HSE06 gives Ag1 La1 Se2 Sr1 Te1 (Cmcm, No. 63) a calculated band-gap energy of 1.97 eV.
r2SCAN predicts that O9 W2 Y2 (Pbcn, No. 60) has a calculated band-gap energy of 2.79 eV.
HSE06 gives C4H8Cd3N6O10S2 (P2_1/c, No. 14) a calculated band-gap energy of 5.97 eV.
HSE06 predicts that Cu2MnSnSe3S (Cm) has a calculated band-gap energy of 0.97 eV.
r2SCAN predicts that Mg2ZnF6 (P-3m1) has a calculated band-gap energy of 6.22 eV.
r²SCAN+rVV10 predicts that Cl4 Rb1 Sb1 (P2_1/c, No. 14) has a calculated band-gap energy of 3.86 eV.
HSE06 predicts that SrCaBiCmO6 (P-1, No. 2) has a calculated band-gap energy of 2.58 eV.
r2SCAN predicts that Al3 La9 N2 (P-3m1, No. 164) has a calculated band-gap energy of 0.00 eV.